{"formula": "copper(I) telluride", "sg": "Pmmn, #59", "xc": "r²SCAN", "magnetization M [μ_B/atom]": 0.00}